{"compound": "Ba4NiRe2O12 (barium nickel rhenium oxide)", "space_group": "R-3m", "method": "r2SCAN+U", "valence band edge splitting ΔEv between spin channels [eV]": 0.02, "conduction band edge splitting ΔEc between spin channels [eV]": 0.02}
{"compound": "Zr5TiRh6 intermetallic", "space_group": "C2/m", "method": "DFT (r2SCAN)", "lightness (L*)": 77, "CIELAB a* (+ red, − green)": 0.00, "colour coordinate b*": 6, "chroma C*": 6}
{"compound": "Cs4AgAuP2 (cesium silver gold phosphide)", "space_group": "C2/m", "method": "r2SCAN+rVV10 shifted to the HSE06 gap", "calculated onset energy in excess of the band gap Eg [eV]": 0.25, "E_onset (direct absorption, α = 10/μm) [eV]": 2.28, "direct-transition absorption coefficient α(589 nm) [per μm]": 8.2, "ideal solar cell efficiency for a 0.5 μm thick absorber with direct absorption only [%]": 25.6}
{"compound": "Mg5NbIr6", "space_group": "Immm", "method": "DFT (r2SCAN)", "avg. Im ε_inter for λ from 800 to 2500 nm": 32}